Calculations on Sc<sub>3</sub>InGa<sub>4</sub>O<sub>12</sub> [C2/m] with r2SCAN yield a volume of 11.1 Å³ per atom.
Calculations on the (100) surface of SrZnIn2Sn [I4mm] (7.1 Å film) with PBEsol yield a work function of 3.84 eV.
With LDA, we obtain for a (001) slab of pyrite-type PbO<sub>2</sub> (10.8 Å film) an electron affinity of 7.77 eV.
Calculations on MgHg<sub>4</sub>STe<sub>2</sub>Se<sub>2</sub> [Pm] with PET-MAD-S 1.6 (machine-learned potential) yield a bulk modulus of 43 GPa.
With optB88-vdW, we obtain for a substitutional N impurity at the O site (NO) (site 3 of 4) in SrZrGe<sub>2</sub>O<sub>7</sub> [C2] (1 in 21) a net spin moment of the cell of 1 μB and a largest spin moment on one atom of 0.855 μB.
With PBEsol, we obtain for a (100) slab of Au<sub>2</sub>In [Cmc2<sub>1</sub>] (6.6 Å film) (remark: doubtful: the cells may differ in a second way, such as a distortion that only some of them made, so their differences needn't come from the stated change) a work function of 4.59 eV.
With r2SCAN, we obtain for a neutral interstitial H atom (H<sub>i</sub>) in TiW [R3] (32-atom cell, W-rich) a formation energy of -0.68 eV.
Calculations on ThPt<sub>2</sub>B<sub>2</sub>C [I4/mmm] with HSE06 yield a density of states within about 0.2 eV of the Fermi level of 0.329 states/eV per atom.
Calculations on the neutral Sb vacancy (VSb) (site 3 of 3) in Ga<sub>2</sub>Al<sub>5</sub>As<sub>4</sub>Sb<sub>3</sub> [R3m] (42-atom cell, from the pure elements) with HSE06 (remark: doubtful: it includes the strain energy of another functional's geometry) yield a formation energy of 3.40 eV.
Calculations on the neutral K vacancy (VK) (site 2 of 2) in K<sub>4</sub>Hf<sub>5</sub>O<sub>12</sub> [P-3m1] (42-atom cell) with r2SCAN+D3(BJ) (remark: doubtful: the moment doesn't fit the electron count, so bands are partly filled on this k-mesh) yield a net spin moment of the cell of 0.875 μB and a largest spin moment on one atom of 0.237 μB.
With HSE06, we obtain for Ge substituting for As in Cu3AsTe4 [I-42m] (1 in 4) a density of states within about 0.4 eV of the Fermi level of 0.210 states/eV per atom.
With BEEF-vdW, we obtain for a substitutional Zn impurity at the Al site (ZnAl) (site 2 of 3) in Ba<sub>7</sub>Al<sub>10</sub> [R-3m] (1 in 20) (remark: doubtful: it includes the strain energy of another functional's geometry) a substitution energy of 0.11 eV.
Calculations on a (010) slab of ordered Mg<sub>0.5</sub>Hg<sub>0.5</sub>Se [Cm] (6.4 Å film) with LDA yield an ionization potential of 5.91 eV.
Calculations on a (10-10) slab of Ba<sub>2</sub>SrAu<sub>6</sub> [P6/mmm] (21.4 Å film) with r2SCAN+SOC (remark: doubtful: it includes the strain energy of another functional's geometry) yield a surface energy of 0.75 J/m².
With N12, we obtain for a (110) slab of HfMoO<sub>4</sub> [I4<sub>1</sub>/amd] (3.5 Å film) a largest spin moment on one atom of 1.602 μB.
Calculations on a substitutional Zn impurity at the Au site (ZnAu) (site 1 of 3) in Y<sub>4</sub>Au<sub>3</sub>Al [Pmm2] (1 in 12) with HSE06 yield a density of states within about 0.4 eV of the Fermi level of 0.660 states/eV per atom.